First-principles data

α-cristobalite SiO2(101) with 4.9 single silanols per nm², reaction O-WF5* + H → O-WF4* + HF (ligand's removal by a hydrogen atom; following O-H* + WF6 → O-WF5* + HF; the grafted W is bonded to one O of the surface), 1.63 nm² cell
functional: r2SCAN+rVV10
vacuum-referenced highest occupied level of the unreacted slab: -8.51 eV
E<sub>LUMO</sub> − E<sub>vac</sub> of the slab before reaction: -5.16 eV
change in the supercell dipole moment along the outward surface normal from the pre-reaction surface to the TS: 0.15 e Å